Simulation summary

bare W(110) slab, triisobutylaluminium adsorbed on a full inhibitor layer of butanethiol (bound by BuSH → C4H9S* + ½ H2; 6.1 per nm²), 1.48 nm² surface unit cell
functional: r²SCAN+rVV10
remark: not checked against measurements
molecular adsorption energy (negative if bound): -0.54 eV

(0001) face of beta-Si₃N₄ carrying 6.0 silicon-hydrogen bonds and 6.0 NH groups per square nanometre, reaction Si-H* + HfCp(NMe2)3 → Si-Hf(C5H5)(NMe2)2* + HNMe2 (HfCp(NMe2)3 = (cyclopentadienyl)tris(dimethylamido)hafnium), 1.50 nm² surface unit cell
functional: r²SCAN+rVV10
Bader charge on the reacting Si atom in the transition state: 1.88 e
Bader charge on the reacting H atom in the transition state: 0.36 e
Bader charge on the reacting Hf atom in the transition state: 2.33 e
Bader charge on the reacting N atom in the transition state: -1.21 e